1. amorphous InGaZnO4 of low density (5.24 g/cm³), Ga atom (bonded to 4 O; 3.77 Å from the defect) at an O vacancy (charge +2; the missing O was bonded to 1 Ga and 3 Zn; nearest metals Zn at 1.8 Å, Ga at 2.0 Å, Zn at 2.8 Å, Zn at 2.8 Å and In at 3.5 Å): r2SCAN (remark: not checked against measurements; a learned potential made the glass; includes a lasting rearrangement of the glass; without the cell's charged background, about 0.2 eV higher per unit of positive charge; with the core hole its sign may differ) initial-state Ga 1s binding-energy shift (relative to its element's mean in the defect-free film) 0.07 eV, initial-state Ga 1s binding-energy shift (relative to the same atom without the defect) 0.11 eV
2. amorphous Ga2O3, Ga atom (bonded to 4 O; 3.52 Å from the defect) at an O vacancy (charge +2; the missing O was bonded to 3 Ga; nearest metals Ga at 2.6 Å, Ga at 2.8 Å, Ga at 2.8 Å, Ga at 3.0 Å and Ga at 3.2 Å): r2SCAN (remark: not checked against measurements; a learned potential made the glass; without the cell's charged background, about 0.2 eV higher per unit of positive charge; with the core hole its sign may differ) initial-state Ga 1s binding-energy shift (relative to its element's mean in the defect-free film) -0.06 eV, initial-state Ga 1s binding-energy shift (relative to the same atom without the defect) -0.07 eV
3. In-Ga-Zn oxide (amorphous, 1:3:2 metal atomic ratio), Ga atom (bonded to 4 O; 3.56 Å from the defect) (the higher in shift of 2 such) at an O vacancy holding one H (charge -1; as H on metal; the missing O was bonded to 3 Ga; nearest metals Ga at 1.6 Å, Ga at 1.8 Å, Ga at 2.1 Å, Ga at 3.4 Å and Ga at 3.6 Å): r2SCAN (remark: not checked against measurements; a learned potential made the glass; metals trap two of the electrons, and in HSE06 such forms are almost never as stable as charge +1; without the cell's charged background, about 0.2 eV higher per unit of positive charge; with the core hole its sign may differ) initial-state Ga 1s binding-energy shift (relative to its element's mean in the defect-free film) -0.44 eV, initial-state Ga 1s binding-energy shift (relative to the same atom without the defect) -0.07 eV